First-principles data

Formula; System; Theory; Remark; Adsorption energy E_ads (negative = exothermic) [eV]
HfCl4 adsorbed on an α-cristobalite SiO2(101) slab carrying 4.9 OCH3 per nm²; intact molecule, surface coverage 0.61 nm^-2; r2SCAN+rVV10; "not checked against measurements; distant slab atoms move, so it may depend on the cell's size"; -1.07